B2AsP (space group P-4m2, #115), 1:1 superlattice
functional: DD-PBE0
optical absorption threshold at 10 per micron: 3.990 eV
reflectivity at 589 nm: 26.24 %
index of refraction at 589 nm: 3.101
optical extinction coefficient at a wavelength of 589 nm: 0.013
index of refraction at 193 nm: 4.874
optical extinction coefficient at a wavelength of 193 nm: 3.672

Mg4ZnHgAs4 (space group P3m1), 1 + 1 superlattice
functional: r2SCAN
optical absorption threshold at 10 per micron: 1.732 eV
reflectivity at 589 nm: 41.56 %
index of refraction at 589 nm: 4.291
optical extinction coefficient at a wavelength of 589 nm: 1.173
index of refraction at 193 nm: 1.131
optical extinction coefficient at a wavelength of 193 nm: 2.549

Mg2BaSb2 (space group I4/mmm, #139)
functional: r2SCAN
optical absorption threshold at 10 per micron: 1.990 eV
reflectivity at 589 nm: 41.44 %
index of refraction at 589 nm: 4.438
optical extinction coefficient at a wavelength of 589 nm: 0.862
index of refraction at 193 nm: 0.806
optical extinction coefficient at a wavelength of 193 nm: 2.082

MgSrPF (space group P4/nmm, #129)
functional: PBEsol
optical absorption threshold at 10 per micron: 2.998 eV
reflectivity at 589 nm: 24.29 %
index of refraction at 589 nm: 2.943
optical extinction coefficient at a wavelength of 589 nm: 0.015
index of refraction at 193 nm: 0.752
optical extinction coefficient at a wavelength of 193 nm: 1.832

Mg2C3 (space group C2/m, #12)
functional: HSEsol
optical absorption threshold at 10 per micron: 3.489 eV
reflectivity at 589 nm: 22.99 %
index of refraction at 589 nm: 2.842
optical extinction coefficient at a wavelength of 589 nm: 0.000
index of refraction at 193 nm: 1.359
optical extinction coefficient at a wavelength of 193 nm: 1.430

AuO (space group C2/m, #12)
functional: HSE06+D3(BJ)
optical absorption threshold at 10 per micron: 1.353 eV
reflectivity at 589 nm: 22.37 %
index of refraction at 589 nm: 2.640
optical extinction coefficient at a wavelength of 589 nm: 0.595
index of refraction at 193 nm: 2.329
optical extinction coefficient at a wavelength of 193 nm: 1.485

BiSbNb2O8 (space group Cm, #8), 2:2 superlattice
functional: M06
optical absorption threshold at 10 per micron: 5.002 eV
reflectivity at 589 nm: 15.62 %
index of refraction at 589 nm: 2.307
optical extinction coefficient at a wavelength of 589 nm: 0.000
index of refraction at 193 nm: 2.832
optical extinction coefficient at a wavelength of 193 nm: 1.250

Ge2STe (space group Pm)
functional: mTASK
optical absorption threshold at 10 per micron: 1.226 eV
reflectivity at 589 nm: 36.45 %
optical extinction coefficient at a wavelength of 589 nm: 0.889
index of refraction at 193 nm: 1.629
optical extinction coefficient at a wavelength of 193 nm: 2.274

ordered Zn0.5Cd0.5S0.5Se0.25Te0.25 (space group P-4, #81), 2:2 superlattice
functional: PBEsol
optical absorption threshold at 10 per micron: 2.352 eV
reflectivity at 589 nm: 26.84 %
index of refraction at 589 nm: 3.110
optical extinction coefficient at a wavelength of 589 nm: 0.335
index of refraction at 193 nm: 1.928
optical extinction coefficient at a wavelength of 193 nm: 2.091

ZnSrPF (space group P4/nmm, #129)
functional: mBEEF
optical absorption threshold at 10 per micron: 3.238 eV
reflectivity at 589 nm: 22.67 %
index of refraction at 589 nm: 2.818
optical extinction coefficient at a wavelength of 589 nm: 0.007
index of refraction at 193 nm: 0.882
optical extinction coefficient at a wavelength of 193 nm: 2.272

V2BiInO8 (space group P2/c, #13), 2:2 superlattice
functional: MS0
optical absorption threshold at 10 per micron: 2.761 eV
reflectivity at 589 nm: 22.66 %
index of refraction at 589 nm: 2.817
optical extinction coefficient at a wavelength of 589 nm: 0.000
index of refraction at 193 nm: 2.523
optical extinction coefficient at a wavelength of 193 nm: 1.735

PbSe2 (space group Pnnm, #58)
functional: r2SCANh
optical absorption threshold at 10 per micron: 1.402 eV
reflectivity at 589 nm: 28.91 %
index of refraction at 589 nm: 3.093
optical extinction coefficient at a wavelength of 589 nm: 0.808
index of refraction at 193 nm: 1.610
optical extinction coefficient at a wavelength of 193 nm: 2.026

ordered KTa0.5Nb0.5O3 (space group R3m, #160), 1:1 superlattice
functional: MS0
optical absorption threshold at 10 per micron: 3.854 eV
reflectivity at 589 nm: 15.56 %
index of refraction at 589 nm: 2.303
optical extinction coefficient at a wavelength of 589 nm: 0.000
index of refraction at 193 nm: 1.068
optical extinction coefficient at a wavelength of 193 nm: 1.561
lab value: KTa0.5Nb0.5O3 (alloy): refractive index 2.275 (film, at 488 nm)

tetragonal scheelite VBiO4 (space group I41/a, #88)
functional: LDA+U
optical absorption threshold at 10 per micron: 2.287 eV
reflectivity at 589 nm: 29.88 %
index of refraction at 589 nm: 3.411
optical extinction coefficient at a wavelength of 589 nm: 0.043
index of refraction at 193 nm: 2.332
optical extinction coefficient at a wavelength of 193 nm: 2.194
lab value: VBiO4 (phase not stated): refractive index 2.45 (at 670 nm, mean index)

Hg3Cd3S4Se2 (space group P1, #1), 1:1 superlattice
functional: HSE06
optical absorption threshold at 10 per micron: 2.310 eV
reflectivity at 589 nm: 21.97 %
index of refraction at 589 nm: 2.700
optical extinction coefficient at a wavelength of 589 nm: 0.390
index of refraction at 193 nm: 2.776
optical extinction coefficient at a wavelength of 193 nm: 1.577

CdHgO2 (space group P21/c), 2 + 2 superlattice
functional: rev-vdW-DF2
optical absorption threshold at 10 per micron: 1.641 eV
reflectivity at 589 nm: 24.92 %
index of refraction at 589 nm: 2.840
optical extinction coefficient at a wavelength of 589 nm: 0.620
index of refraction at 193 nm: 1.894
optical extinction coefficient at a wavelength of 193 nm: 1.201